Simulation summary

DFT (PBEsol) gives tantalum atoms randomly occupying copper lattice sites in copper in No. 225 (5.8 per 100 lattice sites) a typical nearest-neighbour Ta–Ta separation of 3.25 Å, a typical distance d(Ta–Cu) to the closest Cu atom of 2.56 Å and a typical nearest-neighbour Cu–Cu separation of 2.50 Å.
DFT (PBEsol) gives tantalum atoms randomly occupying aluminum lattice sites in nickel monoaluminide in No. 221 (2.8 per 100 lattice sites, or 6% of the Al sites, begun with parallel moments) a typical nearest-neighbour Ta–Ta separation of 4.52 Å, a typical distance d(Ta–Al) to the closest Al atom of 2.88 Å, a typical distance d(Ta–Ni) to the closest Ni atom of 2.49 Å, a typical nearest-neighbour Al–Al separation of 2.85 Å, a typical distance d(Al–Ni) to the closest Ni atom of 2.47 Å and a typical nearest-neighbour Ni–Ni separation of 2.84 Å.